DFT results

| Crystal | Symmetry | Functional | Remark | Result |
|---|---|---|---|---|
| Sn3Zn3Cu6Se4S8 | Cm | r2SCAN meta-GGA | - | electron effective mass along the b axis 0.091 mₑ; CB effective mass me* at 3° from the a* direction 0.094 mₑ; electron m* at 3° relative to the c axis 0.11 mₑ |
| CaLi3P2 | Immm | HSE06 hybrid DFT | - | calculated lowest direct bandgap 1.81 eV; calculated Eg (with SOC) 1.53 eV |
| BaCuCmO2(BO3) | P4bm | r²SCAN shifted to the HSE06 gap | - | long-wavelength refractive index 2.07; ε_inf 4.29; refractive index at 589 nm 2.16; long-wavelength birefringence 0.262; double refraction for 589 nm light 0.361; Abbe number 13 |
| PdWNb | P4/nmm | r2SCAN meta-GGA | - | DOS at EF 0.50 per eV per atom |
| calcium zinc oxysulfide (CaZnOS) | Pca21 | r²SCAN shifted to the HSE06 gap | - | index of refraction along a at a wavelength of 589 nm 2.07; n (E ∥ b, λ = 589 nm) 2.13; refractive index nc at 589 nm 2.09 |
| MnMgP2O7 | P-1 | r²SCAN+U | - | critical temperature for antiferromagnetic order 3.5 K; magnetic transition temperature (MFA) 6.1 K; Curie–Weiss θ -8.5 K; energy width of the spin-wave spectrum 0.72 meV; spin-wave velocity vsw (maximum) 0.44 km/s; spin-wave velocity along the slowest direction 0.09 km/s |
| Al2CuRh | Cmme | r2SCAN meta-GGA | - | stiffness matrix element C44 104 GPa; stiffness matrix element C55 62.4 GPa; stiffness matrix element C66 117 GPa |
| Ru2ThP2 | Pnma | r2SCAN meta-GGA | - | average QTAIM atomic volume of Th 19.9 Å^3; average QTAIM atomic volume of Ru 16.0 Å^3; average QTAIM atomic volume of P 15.1 Å^3 |
| SnNb4Ti | Cmmm | r2SCAN meta-GGA | - | Sn 5p orbital occupancy per atom 3.0; occupied Sn 5p band center relative to the Fermi level -3.21 eV |
| Ga2Ir2ScLa | P-3m1 | r2SCAN meta-GGA | - | La-site Vzz -12.6 ×10²¹ V/m²; EFG asymmetry (La) 0.00; abs(CQ) for La 62.5 MHz; max. NQR freq. (La) 13.4 MHz; Sc-site Vzz 0.19 ×10²¹ V/m²; EFG asymmetry (Sc) 0.00 |
| KLiThBr6 | P-31c | r²SCAN+rVV10 | - | splitting of the top two valence bands 0.00 eV |
| WNbB2 | Amm2 | r2SCAN meta-GGA | - | formation enthalpy -0.63 eV/atom |
| Cd4MgLi15 | P4/mmm | r2SCAN meta-GGA | - | saturation magnetic polarisation Js 0.032 T; DOS spin polarization at EF 24 % |
| FeMn | Pmmn | r2SCAN meta-GGA | - | average QTAIM atomic volume of Mn 12.3 Å^3; average QTAIM atomic volume of Fe 12.8 Å^3 |
| Al3Cr2 | P4132 | r2SCAN meta-GGA | - | abs(CQ) for Al 8.15 MHz; max. NQR freq. (Al) 2.39 MHz |
| Ag6SbF12 | R-3 | r2SCAN meta-GGA | metallic, and in good metals electrons carry most of the heat | Pugh's ductility index (B/G) 10.3; longitudinal speed of sound 3.06 km/s; transverse wave speed cT 0.90 km/s; average sound velocity 1.02 km/s; ΘD 122 K; κL,min 0.43 W/(m K) |
| NiLa2C4 | Ibam | r2SCAN meta-GGA | - | DOS at EF 0.26 per eV per atom |
| BiN2F3 | P21/m | r²SCAN+rVV10 shifted to the HSE06 gap | - | refractive index (589 nm, 21° from c) 1.55; n (E ∥ b, λ = 589 nm) 1.59; principal refractive index at 589 nm (17° from a) 1.69 |
| Ba3Sn2Sb4 | C2/c | r²SCAN+rVV10 shifted to the HSE06 gap | - | long-wavelength refractive index 3.45; ε_inf 11.9; refractive index at 589 nm 3.71; long-wavelength birefringence 0.303; double refraction for 589 nm light 0.883; direct absorption onset at α = 1 μm⁻¹ 1.09 eV |
| CdCaTlBr5 | C2/c | r²SCAN+rVV10 | - | average QTAIM charge of Tl 0.73 e; average QTAIM charge of Ca 1.57 e; average QTAIM charge of Cd 1.04 e; average QTAIM charge of Br -0.67 e |
| AuCs4HF2 | P2/m | r²SCAN+rVV10 shifted to the HSE06 gap | - | long-wavelength refractive index 1.78; ε_inf 3.17; refractive index at 589 nm 1.84; long-wavelength birefringence 0.011; double refraction for 589 nm light 0.013; Abbe number 16 |
| Rh2Zr2Ge | C2/c | r2SCAN meta-GGA | - | plasma frequency 2.53 eV; vF,rms 2.72 ×10⁵ m/s; product of resistivity and mean free path 22.7 ×10⁻¹⁶ Ω m²; minimum plasma frequency 2.16 eV; maximum Drude plasma frequency 3.10 eV; ρ0λ along the best axis 15.8 ×10⁻¹⁶ Ω m² |
| Hf3Ti | Imm2 | r2SCAN meta-GGA | - | DOS at EF 0.72 per eV per atom |
| Nb10BaSiO19 | P63 | r²SCAN shifted to the HSE06 gap | - | calculated excess of the optical onset over the energy gap 0.01 eV; direct absorption onset at α = 10 μm⁻¹ 1.79 eV; α at 589 nm (direct transitions only) 22 per μm; theoretical maximum power conversion efficiency of a 0.5 μm thick solar cell from direct absorption 32.6 % |